Formula; Symmetry; System; Functional; Remark; Pair association energy (negative favors association) [eV]
Ti7TaN4; C2/m; dopants far apart; mBEEF; doubtful: it includes the strain energy of another functional's geometry; 0.072